Simulation summary

ruthenium [Fm-3m], Sc substituting for Ru at an intrinsic stacking fault (ISF) on (111) by r²SCAN (VASP) (remark: this method missed its lab check) => Δγ per 1% of sites (dilute random solution estimate) 10.5 mJ/m²